{"formula": "LaAu2", "sg": "I41/amd", "xc": "r2SCAN", "volume-specific absorption cross-section σ_abs/V of a small sphere in H₂O (400–700 nm) [μm²/μm³]": 27, "volume-specific absorption cross-section σ_abs/V of a small sphere in H₂O (700–1350 nm) [μm²/μm³]": 7.8}
{"formula": "Sc4Ni3Ga16", "sg": "P4/mmm", "xc": "r2SCAN", "volume-specific absorption cross-section σ_abs/V of a small sphere in H₂O (400–700 nm) [μm²/μm³]": 10, "volume-specific absorption cross-section σ_abs/V of a small sphere in H₂O (700–1350 nm) [μm²/μm³]": 3.4}
{"formula": "Mg4In3", "sg": "I4/mmm", "xc": "r2SCAN", "volume-specific absorption cross-section σ_abs/V of a small sphere in H₂O (400–700 nm) [μm²/μm³]": 5.1, "volume-specific absorption cross-section σ_abs/V of a small sphere in H₂O (700–1350 nm) [μm²/μm³]": 1.5}
{"formula": "Ni3PS", "sg": "P2_1/m", "xc": "r2SCAN", "volume-specific absorption cross-section σ_abs/V of a small sphere in H₂O (400–700 nm) [μm²/μm³]": 26, "volume-specific absorption cross-section σ_abs/V of a small sphere in H₂O (700–1350 nm) [μm²/μm³]": 7.0}
{"formula": "MgIr3", "sg": "Imm2", "xc": "r2SCAN", "volume-specific absorption cross-section σ_abs/V of a small sphere in H₂O (400–700 nm) [μm²/μm³]": 9.8, "volume-specific absorption cross-section σ_abs/V of a small sphere in H₂O (700–1350 nm) [μm²/μm³]": 3.1}
{"formula": "Nb2B3", "sg": "Cmcm", "xc": "r2SCAN", "volume-specific absorption cross-section σ_abs/V of a small sphere in H₂O (400–700 nm) [μm²/μm³]": 16, "volume-specific absorption cross-section σ_abs/V of a small sphere in H₂O (700–1350 nm) [μm²/μm³]": 4.7}
{"formula": "InNb3S6", "sg": "P6_3/mcm", "xc": "r2SCAN", "volume-specific absorption cross-section σ_abs/V of a small sphere in H₂O (400–700 nm) [μm²/μm³]": 8.2, "volume-specific absorption cross-section σ_abs/V of a small sphere in H₂O (700–1350 nm) [μm²/μm³]": 5.6}
{"formula": "ordered NiGa0.75Al0.25", "sg": "P4/mmm", "xc": "r2SCAN", "volume-specific absorption cross-section σ_abs/V of a small sphere in H₂O (400–700 nm) [μm²/μm³]": 21, "volume-specific absorption cross-section σ_abs/V of a small sphere in H₂O (700–1350 nm) [μm²/μm³]": 11}
{"formula": "Hf5PtZn4", "sg": "P4/mmm", "xc": "r2SCAN", "volume-specific absorption cross-section σ_abs/V of a small sphere in H₂O (400–700 nm) [μm²/μm³]": 15, "volume-specific absorption cross-section σ_abs/V of a small sphere in H₂O (700–1350 nm) [μm²/μm³]": 4.5}
{"formula": "La2ScPd4Sn3", "sg": "P-4m2", "xc": "r2SCAN", "volume-specific absorption cross-section σ_abs/V of a small sphere in H₂O (400–700 nm) [μm²/μm³]": 20, "volume-specific absorption cross-section σ_abs/V of a small sphere in H₂O (700–1350 nm) [μm²/μm³]": 7.4}
{"formula": "La4CuGa", "sg": "P21/m", "xc": "r2SCAN", "volume-specific absorption cross-section σ_abs/V of a small sphere in H₂O (400–700 nm) [μm²/μm³]": 17, "volume-specific absorption cross-section σ_abs/V of a small sphere in H₂O (700–1350 nm) [μm²/μm³]": 3.8}
{"formula": "Ba4AlAs4", "sg": "P42/nmc", "xc": "r²SCAN+rVV10", "volume-specific absorption cross-section σ_abs/V of a small sphere in H₂O (400–700 nm) [μm²/μm³]": 9.4, "volume-specific absorption cross-section σ_abs/V of a small sphere in H₂O (700–1350 nm) [μm²/μm³]": 4.6}